Computed values

crystal	symmetry	functional	maximum on-site magnetic moment [μB]	magnetic polarization J [T]	energy change from FM to the most stable non-FM ordering [meV per magnetic atom]
KNaMn2P2	P4/nmm	r2SCAN	3.83	0.00	-506